DFT results

## HF-induced splitting of SnF$_{3}$-OSn(OH)$_{3}$ (SnO$_{2}$ model cluster) at its Sn–O bond under aqueous conditions, 3 additional explicit water molecules, 1 M etchant, pathway in which the metal first binds the incoming group
ωB97M-V/SMD//B3LYP-D4 results
remark: this method missed its lab check; the metal has fewer neighbors than in many solids, so may react far more easily than its film; the metal may hold too few waters; ωB97M-V's barriers on metals are below measured ones; forms with a further bridge, which can be much lower, were left out
Gibbs energy barrier at 25 °C (largest rise from the reactants or any minimum reached first): 69.2 kJ/mol
log10 of the Eyring rate per bond in s⁻¹ (25 °C, 1 mol/L of etchant): 0.7